First-principles data

At the rVV10 level, C14H24Si2 (space group C2/m, #12) shows a calculated energy band gap of 4.38 eV. According to DFT-r2SCAN, ordered Ba0.5Sr0.5TlI3 (space group R3, #146) (+4.5% axial strain along [0001] at fixed cross-section) has a strong optical absorption onset E_onset at 10 μm⁻¹ of 4.182 eV, an optical reflectivity at a wavelength of 589 nm of 11.57 %, a refractive index at 589 nm of 2.031, an extinction coefficient κ (λ = 589 nm) of 0.000, a refractive index at 193 nm of 1.454 and an extinction coefficient κ (λ = 193 nm) of 1.259.